First-principles data

With harmonic transition-state theory on RPBE//rev-vdW-DF2, we obtain for the reaction Ru(Me-amd)2(CO)2* → Ru(CH3NC(CH3)NCH2)(Me-amd)(CO)2* + H* on Ru(10-15) precovered with 5.9 O per nm² (1.69 nm² cell, Me-amd: N,N'-dimethylacetamidinate) (remark: the layer rearranges into a higher form than its reference, and a lower one may exist; the search may have missed a lower arrangement of the layer; may be too fast, as any rise to the separated fragments isn't counted; the reactant is unbound in this method, so this means little) a log10 of the forward rate constant in s⁻¹ (200 °C) of 3.5, a log10 of the forward rate constant in s⁻¹ (300 °C) of 5.1 and a log10 of the forward rate constant in s⁻¹ (400 °C) of 6.3.